Computed values

| crystal | theory | electronic density of states near the Fermi level (within about 0.2 eV) [states/eV per atom] | average Fermi velocity [10⁵ m/s] | polycrystalline shear modulus in the Voigt-Reuss-Hill approximation [GPa] | E_VRH [GPa] | ν_H | v_L (polycrystal) [km/s] | measured |
|---|---|---|---|---|---|---|---|---|
| face-centered cubic zirconium | rev-vdW-DF2 | 1.442 | 5.129 | 29.31 | 79.54 | 0.357 | 4.463 | Zr (hcp, P63/mmc): shear modulus = 35 GPa, Young's modulus = 94.5 GPa (average); Zr (hexagonal, P63/mmc): longitudinal speed of sound = 4650 m/s (298 K); Zr (α (hcp), P63/mmc): Poisson's ratio = 0.35 (298 K) |